Computed values

## MgZnSi2O6 (R3)
rigid-ion Morse (force field) results
elastic constant C44: 63.71 GPa
highest zone-centre vibration of the computed cell: 920.5 cm⁻¹
Poisson's ratio (Hill average): 0.322
longitudinal speed of sound in a polycrystal: 8.249 km/s
transverse speed of sound in a polycrystal: 4.229 km/s
elastic Debye temperature: 674.0 K